Calculated properties

formula, space group, theory, remark, highest Γ-point phonon frequency [1/cm]
MgAgVO4, "I-4, No. 82", PET-OMat-S (machine-learned potential), without LO-TO splitting, 816